LAK on r²SCAN geometries predicts that GaN (hexagonal, P63mc) with 6.25% Si occupancy on the Ga site (2.7×10²¹ cm⁻³) (periodically repeated neutral dopants, lattice constants fixed at the undoped r2SCAN values, no SOC) (remark: not checked against measurements) has a shift caused by doping in the lowest of the levels split from the top of the valence band of -0.727 eV, a spectral weight of the lowest VBM-derived level of 7 %, an energy shift upon doping of the second-lowest component of the split valence band maximum of -0.073 eV and a second-lowest-sublevel spectral weight of the split valence band edge E<sub>v</sub> of 83 %.

DFT-r2SCAN predicts that Si3Ge (P-4m2) with In on 4.17% of the Si sites (1.5×10²¹ cm⁻³) (ordered alloy, periodic array of neutral dopants, site beside 2 Si and 2 Ge, at the undoped r2SCAN lattice, site symmetry mm2, no spin-orbit coupling) (remark: not checked against measurements; another form is close in energy, and other methods may prefer it) has a shift caused by doping in the lowest of the levels split from the top of the valence band of 0.255 eV, a spectral weight of the lowest VBM-derived level of 43 %, an energy shift upon doping of the second-lowest component of the split valence band maximum of 0.309 eV and a second-lowest-sublevel spectral weight of the split valence band edge E<sub>v</sub> of 41 %.

DFT-r2SCAN predicts that SnO2 (P42/mnm) with S on 3.12% of the O sites (1.7×10²¹ cm⁻³) (periodic array of neutral dopants, at the undoped r2SCAN lattice, site symmetry m, no spin-orbit coupling) (remark: not checked against measurements; another form is close in energy, and other methods may prefer it; the valence band edge is ill-defined) has a shift caused by doping in the lowest of the levels split from the top of the valence band of -0.171 eV, a spectral weight of the lowest VBM-derived level of 68 %, an energy shift upon doping of the second-lowest component of the split valence band maximum of 0.387 eV and a second-lowest-sublevel spectral weight of the split valence band edge E<sub>v</sub> of 23 %.

LAK on r²SCAN geometries gives 3C-SiC (F-43m) with In on 3.12% of the Si sites (1.5×10²¹ cm⁻³) (periodic array of neutral dopants, at the undoped r2SCAN lattice, no spin-orbit coupling) (remark: not checked against measurements; its carriers are neither clearly free nor bound; the valence band edge is ill-defined) a ΔE on doping, lowest split VBM level (minority spin) of -0.371 eV, a spectral weight of the lowest sublevel of the split VB edge for minority spin of 37 %, a doping-induced shift of the second-lowest level of the split valence band edge (minority spin) of 0.301 eV and a minority-spin spectral weight of the second-lowest VBM sublevel of 60 %.

TASK on r²SCAN geometries predicts that heavily aluminum-doped 3C-SiC (F-43m, doping concentration 1.8×10²¹ cm⁻³, 3.7% Si-site substitution) (periodically repeated neutral dopants, lattice constants fixed at the undoped r2SCAN values, no SOC) (remark: not checked against measurements) has a shift caused by doping in the lowest of the levels split from the top of the valence band of -0.474 eV, a spectral weight of the lowest VBM-derived level of 11 %, an energy shift upon doping of the second-lowest component of the split valence band maximum of 0.129 eV and a second-lowest-sublevel spectral weight of the split valence band edge E<sub>v</sub> of 88 %.

HSE06 on r²SCAN geometries gives Al-doped Si (Fd-3m, 3.9×10²⁰ cm⁻³, 0.781 at.% substitutional Al) (periodically repeated neutral dopants, lattice constants fixed at the undoped r2SCAN values, no SOC) (remark: not checked against measurements) a shift caused by doping in the lowest of the levels split from the top of the valence band of -0.477 eV, a spectral weight of the lowest VBM-derived level of 7 %, an energy shift upon doping of the second-lowest component of the split valence band maximum of 0.100 eV and a second-lowest-sublevel spectral weight of the split valence band edge E<sub>v</sub> of 92 %.

DFT-r2SCAN predicts that 4H-SiC (P63mc) at a substitutional Ga doping level of 7.6×10²⁰/cm³ (1.56% of Si lattice sites) (ordered array of neutral impurities on hexagonal (h) sites, 4 nearest-neighbor C, pure host's r2SCAN lattice, local symmetry 3m, spin-orbit coupling neglected) (remark: not checked against measurements; another form is close in energy, and other methods may prefer it) has a shift caused by doping in the lowest of the levels split from the top of the valence band of -0.311 eV, a spectral weight of the lowest VBM-derived level of 14 %, an energy shift upon doping of the second-lowest component of the split valence band maximum of 0.097 eV and a second-lowest-sublevel spectral weight of the split valence band edge E<sub>v</sub> of 85 %.

LAK on r²SCAN geometries gives Al-doped 4H-SiC (P6₃mc, 3.0×10²¹ cm⁻³, 6.25% of C sites substituted) (ordered array of neutral impurities on hexagonal (h) sites, 4 nearest-neighbor Si, pure host's r2SCAN lattice, local symmetry 3m, spin-orbit coupling neglected) (remark: not checked against measurements; another form is close in energy, and other methods may prefer it) a doping-induced shift of the lowest level of the split valence band edge (majority spin) of -0.276 eV, a majority-spin VB edge spectral weight in the lowest split component of 70 %, a shift of the second-lowest majority-spin VBM-derived level upon doping of 2.499 eV and a spectral weight of the second-lowest majority-spin level derived from the valence-band edge of 16 %.

TASK on r²SCAN geometries predicts that GaN (P63mc) with Cd on 2.78% of the Ga sites (1.2×10²¹ cm⁻³) (periodic array of neutral dopants, at the undoped r2SCAN lattice, no spin-orbit coupling) (remark: not checked against measurements; its carriers are neither clearly free nor bound; the valence band edge is ill-defined) has a ΔE on doping, lowest split VBM level (minority spin) of -0.189 eV, a spectral weight of the lowest sublevel of the split VB edge for minority spin of 45 %, a doping-induced shift of the second-lowest level of the split valence band edge (minority spin) of 0.312 eV and a minority-spin spectral weight of the second-lowest VBM sublevel of 52 %.

DFT-r2SCAN predicts that P-site-doped InP (F-43m) with 7.3×10²⁰ Ge atoms per cm³ (3.7% of that sublattice) (without spin-orbit coupling, r2SCAN+rVV10 cell size and shape kept as before doping, periodically spaced neutral dopants) (remark: not checked against measurements) has a shift caused by doping in the lowest of the levels split from the top of the valence band of -0.341 eV, a spectral weight of the lowest VBM-derived level of 25 %, an energy shift upon doping of the second-lowest component of the split valence band maximum of 0.238 eV and a second-lowest-sublevel spectral weight of the split valence band edge E<sub>v</sub> of 74 %.

TASK on r²SCAN geometries gives ZnO (P63mc) with Lu on 6.25% of the Zn sites (2.6×10²¹ cm⁻³) (periodic array of neutral dopants, at the undoped r2SCAN lattice, no spin-orbit coupling) (remark: not checked against measurements) a shift caused by doping in the lowest of the levels split from the top of the valence band of -0.609 eV, a spectral weight of the lowest VBM-derived level of 9 %, an energy shift upon doping of the second-lowest component of the split valence band maximum of 0.001 eV and a second-lowest-sublevel spectral weight of the split valence band edge E<sub>v</sub> of 76 %.

DFT-r2SCAN predicts that heavily In-doped Si<sub>3</sub>Ge (P-4m2) with 0.694% substitution on the Si sublattice (2.5×10²⁰ cm⁻³) (ordered alloy, periodic array of neutral dopants, site beside 2 Si and 2 Ge, at the undoped r2SCAN lattice, site symmetry mm2, no spin-orbit coupling) (remark: not checked against measurements; another form is close in energy, and other methods may prefer it) has a shift caused by doping in the lowest of the levels split from the top of the valence band of -0.212 eV, a spectral weight of the lowest VBM-derived level of 17 %, an energy shift upon doping of the second-lowest component of the split valence band maximum of 0.096 eV and a second-lowest-sublevel spectral weight of the split valence band edge E<sub>v</sub> of 80 %.

LAK on r²SCAN+rVV10 geometries predicts that 2H-WSe<sub>2</sub>:N (P63/mmc, [N] = 5.0×10²⁰ cm⁻³, 1.56% of Se sites) (bulk layered structure, periodically repeated neutral impurities, r2SCAN+rVV10 lattice of the pure host, spin-orbit coupling not included) (remark: not checked against measurements; its carriers are neither clearly free nor bound; the valence band edge is ill-defined) has a ΔE on doping, lowest split VBM level (minority spin) of -0.464 eV, a spectral weight of the lowest sublevel of the split VB edge for minority spin of 25 %, a doping-induced shift of the second-lowest level of the split valence band edge (minority spin) of 0.255 eV and a minority-spin spectral weight of the second-lowest VBM sublevel of 72 %.

HSE06 on r²SCAN geometries predicts that SnO<sub>2</sub> (P42/mnm) doped on the Sn site at an atomic ratio Si/(Si+Sn) of 6.25% (1.7×10²¹ cm⁻³) (periodically repeated neutral dopants, lattice constants fixed at the undoped r2SCAN values, no SOC) (remark: not checked against measurements) has a shift caused by doping in the lowest of the levels split from the top of the valence band of -0.362 eV, a spectral weight of the lowest VBM-derived level of 8 %, an energy shift upon doping of the second-lowest component of the split valence band maximum of 0.198 eV and a second-lowest-sublevel spectral weight of the split valence band edge E<sub>v</sub> of 87 %.

DFT-r2SCAN gives heavily antimony-doped 3C-SiC (F-43m, doping concentration 3.0×10²¹ cm⁻³, 6.25% C-site substitution) (periodically repeated neutral dopants, lattice constants fixed at the undoped r2SCAN values, no SOC) (remark: not checked against measurements) a shift caused by doping in the lowest of the levels split from the top of the valence band of -0.770 eV, a spectral weight of the lowest VBM-derived level of 40 %, an energy shift upon doping of the second-lowest component of the split valence band maximum of 0.620 eV and a second-lowest-sublevel spectral weight of the split valence band edge E<sub>v</sub> of 55 %.

LAK on r²SCAN geometries gives 4H-SiC (P63mc) with Sb on 2.78% of the C sites (1.3×10²¹ cm⁻³) (periodic array of neutral dopants, site beside 4 Si (hexagonal), at the undoped r2SCAN lattice, site symmetry 3m, no spin-orbit coupling) (remark: not checked against measurements; another form is close in energy, and other methods may prefer it; the valence band edge is ill-defined) a shift caused by doping in the lowest of the levels split from the top of the valence band of -0.263 eV, a spectral weight of the lowest VBM-derived level of 61 %, an energy shift upon doping of the second-lowest component of the split valence band maximum of 0.696 eV and a second-lowest-sublevel spectral weight of the split valence band edge E<sub>v</sub> of 33 %.

LAK on r²SCAN geometries predicts that heavily N-doped Si<sub>3</sub>Ge (P-4m2) with 2.08% substitution on the Si sublattice (7.5×10²⁰ cm⁻³) (ordered alloy, periodic array of neutral dopants, site beside 4 Si, at the undoped r2SCAN lattice, site symmetry m, no spin-orbit coupling) (remark: not checked against measurements) has a doping-induced shift of the lowest level of the split valence band edge (majority spin) of -0.134 eV, a majority-spin VB edge spectral weight in the lowest split component of 13 %, a shift of the second-lowest majority-spin VBM-derived level upon doping of -0.084 eV, a spectral weight of the second-lowest majority-spin level derived from the valence-band edge of 45 %, a shift on doping of the third-lowest level into which the valence band edge splits (majority spin) of 0.136 eV and a spectral weight of the third-lowest level into which the valence band edge splits (majority spin) of 30 %.

LAK on r²SCAN geometries gives Tl-doped Ge (Fd-3m, 3.12 at.% substitutional Tl, 1.4×10²¹ cm⁻³) (neutral dopants on a regular lattice, r2SCAN cell of the dopant-free crystal, SOC off, L valley used for the CBM) (remark: not checked against measurements) a shift caused by doping in the lowest of the levels split from the top of the valence band of -0.975 eV, a spectral weight of the lowest VBM-derived level of 11 %, an energy shift upon doping of the second-lowest component of the split valence band maximum of 0.297 eV and a second-lowest-sublevel spectral weight of the split valence band edge E<sub>v</sub> of 86 %.

LAK on r²SCAN geometries predicts that heavily In-doped Si<sub>3</sub>Ge (P-4m2) with 2.08% substitution on the Ge sublattice (2.5×10²⁰ cm⁻³) (neutral dopants arranged periodically in an ordered alloy, fixed undoped r2SCAN cell, without spin-orbit interaction) (remark: not checked against measurements) has a shift caused by doping in the lowest of the levels split from the top of the valence band of -0.204 eV, a spectral weight of the lowest VBM-derived level of 20 %, an energy shift upon doping of the second-lowest component of the split valence band maximum of 0.113 eV and a second-lowest-sublevel spectral weight of the split valence band edge E<sub>v</sub> of 76 %.

LAK on r²SCAN geometries gives 3C-SiC (F-43m) with Ga on 0.926% of the C sites (4.5×10²⁰ cm⁻³) (periodic array of neutral dopants, at the undoped r2SCAN lattice, no spin-orbit coupling) (remark: not checked against measurements) a doping-induced shift of the lowest level of the split valence band edge (majority spin) of -0.076 eV, a majority-spin VB edge spectral weight in the lowest split component of 86 %, a shift of the second-lowest majority-spin VBM-derived level upon doping of 0.841 eV and a spectral weight of the second-lowest majority-spin level derived from the valence-band edge of 11 %.

LAK on r²SCAN geometries predicts that C-substituted InP (F-43m, In-site dopant fraction 6.25%, dopant concentration 1.2×10²¹ cm⁻³) (periodic array of neutral dopants, at the undoped r2SCAN+rVV10 lattice, site symmetry 3m, no spin-orbit coupling) (remark: not checked against measurements; another form is close in energy, and other methods may prefer it; the valence band edge is ill-defined) has a ΔE on doping, lowest split VBM level (minority spin) of -0.039 eV, a spectral weight of the lowest sublevel of the split VB edge for minority spin of 55 %, a doping-induced shift of the second-lowest level of the split valence band edge (minority spin) of 0.231 eV and a minority-spin spectral weight of the second-lowest VBM sublevel of 17 %.

HSE06 on r²SCAN geometries predicts that GaN (hexagonal, P63mc) with 2.78% Ge occupancy on the N site (1.2×10²¹ cm⁻³) (periodically repeated neutral dopants, lattice constants fixed at the undoped r2SCAN values, no SOC) (remark: not checked against measurements) has a doping-induced shift of the lowest level of the split valence band edge (majority spin) of -0.135 eV, a majority-spin VB edge spectral weight in the lowest split component of 76 %, a shift of the second-lowest majority-spin VBM-derived level upon doping of 1.184 eV and a spectral weight of the second-lowest majority-spin level derived from the valence-band edge of 17 %.

HSE06 on r²SCAN geometries gives In2O3 (Ia-3) with Si on 3.12% of the In sites (9.5×10²⁰ cm⁻³) (periodic array of neutral dopants, site beside 6 O, at the undoped r2SCAN lattice, site symmetry -3, no spin-orbit coupling) (remark: not checked against measurements; another form is close in energy, and other methods may prefer it) a shift caused by doping in the lowest of the levels split from the top of the valence band of -0.301 eV, a spectral weight of the lowest VBM-derived level of 7 %, an energy shift upon doping of the second-lowest component of the split valence band maximum of 0.032 eV and a second-lowest-sublevel spectral weight of the split valence band edge E<sub>v</sub> of 82 %.

LAK on r²SCAN geometries predicts that Bi-substituted InAs (F-43m, As-site dopant fraction 6.25%, dopant concentration 1.1×10²¹ cm⁻³) (without spin-orbit coupling, r2SCAN+rVV10 cell size and shape kept as before doping, periodically spaced neutral dopants) (remark: not checked against measurements) has a shift caused by doping in the lowest of the levels split from the top of the valence band of -0.719 eV, a spectral weight of the lowest VBM-derived level of 7 %, an energy shift upon doping of the second-lowest component of the split valence band maximum of 0.138 eV and a second-lowest-sublevel spectral weight of the split valence band edge E<sub>v</sub> of 91 %.